Pt$_{2}$Ru$_{3}$La$_{8}$ (P$\bar{1}$), Va$_{Ru}$ (q = 0) center (6-fold site), 26-atom cell, from the pure elements
functional: rev-vdW-DF2
remark: doubtful: it includes the strain energy of another functional's geometry
formation energy: 0.30 eV

MgLa3In12 (P4/mmm), neutral In vacancy (site 4 of 5), 32-atom cell
functional: PBEsol
D(E) averaged from about 0.4 eV below to about 0.4 eV above E$_{F}$: 0.501 states/eV per atom